{"formula": "normal spinel magnesium aluminate", "case": "K_Mg", "xc": "r2SCAN meta-GGA", "dNN(K–O) at q = 0 [Å]": 2.13, "off-centre displacement of the K atom at charge 0 [Å]": 0.16, "dNN(K–O) at q = -1 [Å]": 2.19, "off-centre displacement of the K atom at charge -1 [Å]": 0.01}
{"formula": "rutile germanium dioxide", "sg": "P42/mnm", "case": "K_Ge", "xc": "DD-RSH-CAM", "dNN(K–O) at q = -2 [Å]": 2.13, "off-centre displacement of the K atom at charge -2 [Å]": 0.37, "dNN(K–O) at q = -3 [Å]": 2.19, "off-centre displacement of the K atom at charge -3 [Å]": 0.15}